Simulation summary

At the DFT-HSE06 level, a complex of Li at an interstitial site and substitutional Ge on the Si site (Li_i–Ge_Si) in quartz (O2Si) [P3_221] (charge 0, spin 1/2, about C1 symmetry, nucleus: O with 1 Si at 1.61 Å, 1 Li at 1.87 Å and 1 Ge at 1.88 Å, 1.88 Å from the atom with the most spin) (remark: this charge is never the stable one) shows a principal ¹⁷O hyperfine value (smallest in size) of -23.1 MHz, a principal ¹⁷O hyperfine value (middle in size) of -23.4 MHz, a principal ¹⁷O hyperfine value (largest in size) of -29.3 MHz and a core-polarization part of the isotropic ¹⁷O hyperfine coupling of 0.72 MHz.